| Compound | System | Method | Remark | Result |
|---|---|---|---|---|
| 4H-silicon carbide | carbon divacancy (V$_{C}$–V$_{C}$), C_k–C_k site pair, M(q = 0) = 0 μ_B, M(q = -1) = 1 μ_B | r2SCAN | such energies were too low in their lab check | vertical emission energy for radiative electron capture at charge state 0 0.28 eV; vertical excitation energy from the defect level to the CBM, initial charge state -1 1.10 eV; photon energy of vertical emission on hole capture at charge -1, if radiative 1.51 eV; vertical optical ionization energy, hole to the valence band, initial charge state 0 2.33 eV |
| β-silicon nitride | carbon substituting for nitrogen (C$_{N}$), charge +1, on the N site with 3 Si at 1.73 Å, atom: C with 1 N at 1.73 Å and 3 Si at 1.90 Å, part of the defect | r2SCAN | - | C Bader charge q (ground state) -1.79 e |